Simulation summary

## H₂O on the bare cobalt (0001) surface, coverage 1.19 per nm², intact
rev-vdW-DF2 results
shortest bond from adsorbate O to surface Co: 2.19 Å